Simulation summary

Crystal & Symmetry & Case & Theory & Result & observed \\
\hline
AgCl & P6_3/mmc & - & DFT (r2SCAN) & bulk modulus K 51 GPa & AgCl (face centered cubic, Fm-3m): bulk modulus = 44.04 GPa \\
ZnSnN2 & P-4m2 & temperature: 300, mass of: Zn, mass: 24.3 & Boltzmann equation in r²SCAN+rVV10, with Zn's mass set to 24.3 & average lattice thermal conductivity at room temperature (BTE, r2SCAN) with the atomic mass of one element changed 79.61 W/mK; lattice thermal conductivity along the most conductive direction at room temperature (BTE, r2SCAN, atomic mass of one element changed) 87.67 W/mK; r2SCAN BTE phonon thermal conductivity κph in the direction of poorest heat conduction at room temperature, with one element assigned a different mass 63.49 W/mK; ratio of maximum to minimum directional lattice thermal conductivity at room temperature from the Boltzmann transport equation with r2SCAN and an altered atomic mass for one element 1.38; κ_lat (avg., isotopically pure, 300 K, r2SCAN-BTE, mass of one element modified) 95.10 W/mK; mean relative phonon linewidth at room temperature (BTE, r2SCAN, one element's mass changed) 0.51 % & - \\
TiTl4O4 & Pnma & - & r²SCAN+rVV10 & net magnetization 0.0 μB/atom & - \\
InLiSb4 & F222 & temperature: 300 & Boltzmann equation in r²SCAN+rVV10 & lattice thermal conductivity (κxx + κyy + κzz)/3 at room temperature (r2SCAN, BTE) 3.03 W/mK; lowest principal lattice thermal conductivity at room temperature from the phonon Boltzmann equation with r2SCAN force constants 1.10 W/mK; anisotropy factor κ_lat(max)/κ_lat(min) at room temperature from the BTE with the r2SCAN meta-GGA 4.21; r2SCAN BTE mode-averaged phonon linewidth normalized by frequency at room temperature 1.82 %; fractional contribution of intermode tunnelling to κph at room temperature from the phonon Boltzmann equation in r2SCAN 1.06 % & - \\
(102) chalcopyrite BeSiP2 surface & - & - & r²SCAN+rVV10 & surface energy per unit area 1.4 J m-2 & - \\
BiGa3InNa3KSb15 & Pm & - & r²SCAN+rVV10 & theoretical E_gap 0.5 eV & - \\
PdIn & Pm-3m & - & r²SCAN, from the optical spectrum & conduction-electron plasma energy 8.00 eV & - \\
Ti2O3F2 & Immm & - & PBE0 & theoretical E_gap 4.7 eV & - \\
Be2Zn3S5 & Cm & - & DFT (r2SCAN) & theoretical smallest direct gap 3.46 eV & - \\
IrRuLaB2 & F222 & - & DFT (r2SCAN) & enthalpy of formation -0.8 eV/atom & - \\
Pd5Te2 & C2/m & - & DFT (r2SCAN) & minimum plasma frequency over polarization directions 3.09 eV; second-largest principal plasma energy ħω_p as a fraction of the largest 0.94; ⟨ε2^inter⟩ (λ = 800–2500 nm) 37.7 & - \\
MoW5 & Cmmm & - & r²SCAN, intrinsic part, bands filled at 300 K & σSH (r2SCAN, spin ∥ spin current) 67 ħ/e S/cm; spin Hall conductivity (r2SCAN) -722 ħ/e S/cm & - \\
antifluorite Li2Te & - & - & r²SCAN+rVV10 & net magnetization 0.0 μB/atom & - \\
(100) AuPtTe4 surface & C2/m & - & r²SCAN+rVV10 & surface energy per unit area 0.4 J m-2 & - \\
Al7Ti3C2 & P-3m1 & - & DFT (r2SCAN) & atomic volume 15 Å³/atom & - \\
Mo2Nb2O11 & P-1 & - & r²SCAN+U & net magnetization 0.0 μB/atom & - \\
Na4MoO5 & P21/c & temperature: 300 & DFT (r2SCAN) & max. principal κL (300 K, BTE, r2SCAN) 2.41 W/mK; mean κ_lat at room temperature with no phonon–isotope scattering (r2SCAN phonon BTE) 2.16 W/mK; four-phonon contribution to the total scattering rate of heat-carrying phonons at room temperature (BTE, r2SCAN) 10.8 %; mean free path above which phonons carry half of the heat at room temperature (Boltzmann transport, r²SCAN) 25.9 nm; κL along a at room temperature (BTE, r2SCAN) 1.74 W/mK; κph(300 K) parallel to b from the Peierls–Boltzmann equation at the r²SCAN level 2.37 W/mK & - \\
SOF2 & P2_12_12_1 & - & the Bethe-Salpeter equation for an X-ray absorption spectrum (on r²SCAN's bands) & S K-edge XANES first-peak cross section (BSE) 0.76 Mb & - \\
ReCsO4 & I4_1/a & - & r²SCANh & optical dielectric constant 2.50; minimum optical phonon frequency at q = 0 33 cm⁻¹; frequency of the highest optical mode at the Γ point (LO–TO splitting included) 1021 cm⁻¹ & - \\
SnSc2SbTe2 & P-4m2 & - & r²SCAN+rVV10 & volumetric mass density 6.48 g/cc; decomposition energy (negative if stable) 97 meV atom⁻¹; atomisation energy per atom 4.24 eV/atom; Fermi-level density of states 0.37 per eV per atom & - \\
Pt5Te4 & P2_1/c & - & DFT (r2SCAN) & atomic volume 22 Å³/atom & - \\
BeCo2B2 & Cmmm & - & DFT (r2SCAN) & enthalpy of formation -0.2 eV/atom & - \\
AlPdGe & Amm2 & - & DFT (r2SCAN) & volumetric mass density 6.99 g/cc; decomposition energy (negative if stable) 325 meV atom⁻¹; atomisation energy per atom 4.15 eV/atom; Fermi-level density of states 0.24 per eV per atom & - \\
ordered Ba0.5Ca0.5Au2 & P6/mmm & - & DFT (r2SCAN) & net magnetization 0.0 μB/atom & - \\